* amorphous oxide with a metal composition of In:Ga:Zn = 5:1:6, O atom (bonded to 1 In, 1 Ga and 2 Zn; 3.44 Å from the defect) at an O vacancy (charge 0; the missing O was bonded to 2 In and 2 Zn; nearest metals In at 1.6 Å, Zn at 1.8 Å, Zn at 2.1 Å, In at 2.3 Å and Ga at 3.7 Å): HSE06 on r2SCAN geometries (remark: such values missed their lab check; a learned potential made the glass) ¹⁷O quadrupolar coupling constant C_Q -0.74 MHz